Calculated properties

LAK on r²SCAN geometries run on a-GaZnO (Ga:Zn = 1:1), O atom (bonded to 1 Ga and 3 Zn; 3.27 Å from the defect) at an O vacancy (charge 0; the missing O was bonded to 1 Ga and 2 Zn; nearest metals Zn at 1.4 Å, Ga at 1.7 Å, Zn at 1.9 Å, Ga at 3.1 Å and Ga at 3.4 Å) (remark: such values missed their lab check; a learned potential made the glass) finished: ¹⁷O QCC (C_Q) = 1.52 MHz
DFT-HSE06 run on AlN, scandium replacing aluminum next to interstitial nitrogen, charge 0, spin 1/2, about Cs symmetry, nucleus: Al with 5 N at 1.88 to 2.03 Å, 2.01 Å from the atom with the most spin finished: aluminum-27 nuclear quadrupole coupling eQV_zz/h = 11.6 MHz, quadrupolar asymmetry parameter ηQ = 0.40, spin-up minus spin-down electron count in the atom's Voronoi cell = 0.021 electrons, s-orbital spin population in the atom's PAW sphere = -0.005 electrons, spin-up minus spin-down p occupation in the atom's PAW sphere = -0.005 electrons, integrated d spin density inside the atomic PAW sphere = 0.017 electrons